Simulation summary

compound & space group & functional & remark & result & measured \\
\hline
CsK3Au2H6 & P-3m1 & hybrid DFT (HSE06) & - & calculated minimum direct band gap 2.27 eV; bandgap calculated with spin–orbit coupling (SOC) 2.27 eV; calculated smallest direct gap including spin–orbit coupling (SOC) 2.27 eV & - \\
HgZnO2 & Pna21 & hybrid DFT (HSE06) & - & calculated minimum direct band gap 2.92 eV; bandgap calculated with spin–orbit coupling (SOC) 2.65 eV; calculated smallest direct gap including spin–orbit coupling (SOC) 2.94 eV & - \\
C18H14N4O2S & P-1 & hybrid DFT (HSE06) & - & calculated minimum direct band gap 2.29 eV; bandgap calculated with spin–orbit coupling (SOC) 2.27 eV & - \\
FeScIn2O6 & R3 & r2SCAN+U & - & calculated minimum direct band gap 2.98 eV & - \\
C16H18N4S2 & P21/c & hybrid DFT (HSE06) & - & calculated minimum direct band gap 3.04 eV; bandgap calculated with spin–orbit coupling (SOC) 3.03 eV & - \\
NaAlH4 & Cmcm & hybrid DFT (HSE06) & - & calculated minimum direct band gap 6.19 eV; bandgap calculated with spin–orbit coupling (SOC) 6.03 eV & - \\
Ge2K3PaSe6 & C2/m & hybrid DFT (HSE06) & - & calculated minimum direct band gap 2.25 eV; bandgap calculated with spin–orbit coupling (SOC) 1.99 eV; calculated smallest direct gap including spin–orbit coupling (SOC) 2.12 eV & - \\
Ac(CN2)I & P21/m & hybrid DFT (HSE06) & - & calculated minimum direct band gap 3.77 eV; bandgap calculated with spin–orbit coupling (SOC) 3.52 eV; calculated smallest direct gap including spin–orbit coupling (SOC) 3.52 eV & - \\
Cs2H6K3Rb & C2/m & hybrid DFT (HSE06) & - & calculated minimum direct band gap 3.71 eV; bandgap calculated with spin–orbit coupling (SOC) 3.65 eV & - \\
Am2CoO14S2Te2 & P-1 & r2SCAN+U & - & calculated minimum direct band gap 0.68 eV; bandgap calculated with spin–orbit coupling (SOC) 0.41 eV & - \\
alpha-ruthenium tetraphosphide & - & GW (G0W0 from r2SCAN) & - & calculated minimum direct band gap 1.40 eV; quasiparticle residue at the top of the valence band 0.77; quasiparticle weight at the conduction band minimum 0.79; bandgap calculated with spin–orbit coupling (SOC) 1.28 eV; calculated smallest direct gap including spin–orbit coupling (SOC) 1.40 eV & band gap 0.38 eV (r, CdP4 type, powder, 300 to 500 K, thermal gap, twice the resistivity activation energy, resistivity vs temperature) \\
BO9Sm3W & P63 & hybrid DFT (HSE06) & 4f levels left out & calculated minimum direct band gap 4.94 eV; bandgap calculated with spin–orbit coupling (SOC) 4.83 eV; calculated smallest direct gap including spin–orbit coupling (SOC) 4.87 eV & - \\
CrLi3Np2Se6 & C2/m & hybrid DFT (HSE06) & - & calculated minimum direct band gap 1.15 eV & - \\
Cu2FeInS4 & I-42m & hybrid DFT (HSE06) & - & calculated minimum direct band gap 1.45 eV & - \\
C15H16Cl4S2Sn & C2/c & hybrid DFT (HSE06) & - & calculated minimum direct band gap 2.64 eV; bandgap calculated with spin–orbit coupling (SOC) 2.55 eV; calculated smallest direct gap including spin–orbit coupling (SOC) 2.65 eV & - \\
Cl8Pa2Te & C2/m & hybrid DFT (HSE06) & - & calculated minimum direct band gap 2.06 eV; bandgap calculated with spin–orbit coupling (SOC) 1.66 eV; calculated smallest direct gap including spin–orbit coupling (SOC) 1.68 eV & - \\